{"compound": "amorphous Ga-Zn-O with Ga:Zn = 1:5", "system": "O atom (neighbours Zn at 1.89 Å (which has 3 O), Ga at 1.89 Å (3 O), Zn at 2.08 Å (4 O), Zn at 2.10 Å (4 O); 2.57 Å from the defect) at an O vacancy (charge +1; the missing O was bonded to 1 Ga and 2 Zn; nearest metals Ga at 1.8 Å, Zn at 1.9 Å, Zn at 2.6 Å, Zn at 2.8 Å and Zn at 2.9 Å)", "method": "HSE06 on r²SCAN geometries", "remark": "a learned potential made the glass; this form is never the stable one in HSE06", "s-channel spin population in the atom's projector augmented-wave sphere [electrons]": 0.007, "on-site p spin magnetisation within the PAW radius [electrons]": 0.044}
{"compound": "fcc Ir(100) under a thin melt-quenched TiN layer", "system": "layer of 44 atoms per nm², mean of 2 samples, 118 Å² surface cell", "method": "r²SCAN + Boltzmann transport", "remark": "this method missed its lab check; a learned potential made the layer; so thin a layer can crystallize, which makes the result depend on the cell", "diffuse scattering fraction 1 - p (0 for specular scattering)": 0.684, "resistivity increase due to surface scattering times film thickness, per surface, for thick films [μΩ cm nm]": 5.07}